Computed values

Calculations on cubic Laves phase Ir2Eu with mBEEF (remark: doubtful: it includes the strain energy of another functional's geometry) yield a formation energy from the elements of -0.49 eV atom⁻¹.